Computed values

[HSE06] Ba2CaMgAl2F14 in C2/c: ε∞ = 2.14, n = 1.46, optical anisotropy Δn = 0.003, electronic zero-frequency reflectivity R(0) = 0.035, electronic contribution to the polarizability = 16.9 Å³ per formula unit [measured: refractive index 1.442 (usovite, at 589 nm, middle principal value)]
[HSE06] CaBiO(CO3)F in Pcca: ε∞ = 3.60, n = 1.90, optical anisotropy Δn = 0.141, electronic zero-frequency reflectivity R(0) = 0.096, electronic contribution to the polarizability = 10.8 Å³ per formula unit